DFT (r2SCAN) predicts that tetragonal Sc5Zn4Zr in #123 has a superconducting transition temperature for μ* = 0.10 of 1.9 K and a superconducting transition temperature for μ* = 0.16 of 0.60 K. DFT (r2SCAN) predicts that orthorhombic Ca2Ni2Rh in #71 has a superconducting transition temperature for μ* = 0.10 of 0.00 K and a superconducting transition temperature for μ* = 0.16 of 0.00 K. PBEsol + spin-orbit coupling predicts that W3Mo in Fm-3m has a superconducting transition temperature for μ* = 0.10 of 0.00 K and a superconducting transition temperature for μ* = 0.16 of 0.00 K. DFT (r2SCAN) gives orthorhombic Al5Si in #65 a superconducting transition temperature for μ* = 0.10 of 6.2 K and a superconducting transition temperature for μ* = 0.16 of 2.8 K. DFT (r2SCAN) predicts that SrRhGe3 in I4mm has a superconducting transition temperature for μ* = 0.10 of 1.1 K and a superconducting transition temperature for μ* = 0.16 of 0.24 K. DFT (r2SCAN) gives tetragonal Ga3Rh2Ru in #123 a superconducting transition temperature for μ* = 0.10 of 0.00 K and a superconducting transition temperature for μ* = 0.16 of 0.00 K. DFT (r2SCAN) gives hexagonal PPdSr in #194 a superconducting transition temperature for μ* = 0.10 of 1.3 K and a superconducting transition temperature for μ* = 0.16 of 0.34 K. PBEsol + spin-orbit coupling gives ZrRe2 in P63/mmc a superconducting transition temperature for μ* = 0.10 of 9.9 K and a superconducting transition temperature for μ* = 0.16 of 6.2 K. DFT (r2SCAN) predicts that orthorhombic LiRh3 in #44 has a superconducting transition temperature for μ* = 0.10 of 0.98 K and a superconducting transition temperature for μ* = 0.16 of 0.14 K. DFT (r2SCAN) gives Nb5B6 in Cmmm a superconducting transition temperature for μ* = 0.10 of 0.42 K and a superconducting transition temperature for μ* = 0.16 of 0.00 K. PBEsol + spin-orbit coupling gives Hf2NbC3 in P-3m1 a superconducting transition temperature for μ* = 0.10 of 3.1 K and a superconducting transition temperature for μ* = 0.16 of 0.76 K. PBEsol + spin-orbit coupling predicts that tetragonal HfSiV in #129 has a superconducting transition temperature for μ* = 0.10 of 0.00 K and a superconducting transition temperature for μ* = 0.16 of 0.00 K. DFT (r2SCAN) gives rhombohedral HfN4Sc4 in #166 a superconducting transition temperature for μ* = 0.10 of 1.1 K and a superconducting transition temperature for μ* = 0.16 of 0.10 K. DFT (r2SCAN) predicts that hexagonal Nb3S6Sn in #182 has a superconducting transition temperature for μ* = 0.10 of 0.65 K and a superconducting transition temperature for μ* = 0.16 of 0.00 K. DFT (r2SCAN) gives orthorhombic RuY3 in #62 a superconducting transition temperature for μ* = 0.10 of 0.29 K and a superconducting transition temperature for μ* = 0.16 of 0.00 K. DFT (r2SCAN) predicts that Zr6ON in R32 has a superconducting transition temperature for μ* = 0.10 of 3.5 K and a superconducting transition temperature for μ* = 0.16 of 1.2 K. DFT (r2SCAN) gives tetragonal Al6BaCu in #123 a superconducting transition temperature for μ* = 0.10 of 0.31 K and a superconducting transition temperature for μ* = 0.16 of 0.00 K. DFT (r2SCAN) predicts that orthorhombic Ga6Rh5 in #71 has a superconducting transition temperature for μ* = 0.10 of 0.10 K and a superconducting transition temperature for μ* = 0.16 of 0.00 K. DFT (r2SCAN) gives tetragonal AsInPd5 in #123 a superconducting transition temperature for μ* = 0.10 of 0.00 K and a superconducting transition temperature for μ* = 0.16 of 0.00 K. DFT (r2SCAN) predicts that tetragonal LaPd2Si2 in #139 has a superconducting transition temperature for μ* = 0.10 of 0.72 K and a superconducting transition temperature for μ* = 0.16 of 0.11 K. DFT (r2SCAN) gives orthorhombic Pt3Ta in #59 a superconducting transition temperature for μ* = 0.10 of 0.98 K and a superconducting transition temperature for μ* = 0.16 of 0.20 K. DFT (r2SCAN) predicts that tetragonal PtSi3Sr in #107 has a superconducting transition temperature for μ* = 0.10 of 2.9 K and a superconducting transition temperature for μ* = 0.16 of 0.85 K. DFT (r2SCAN) predicts that hexagonal Hf5Sb3Zn in #193 has a superconducting transition temperature for μ* = 0.10 of 0.11 K and a superconducting transition temperature for μ* = 0.16 of 0.00 K. PBEsol + spin-orbit coupling gives tetragonal CuLaSb2 in #129 a superconducting transition temperature for μ* = 0.10 of 0.25 K and a superconducting transition temperature for μ* = 0.16 of 0.00 K.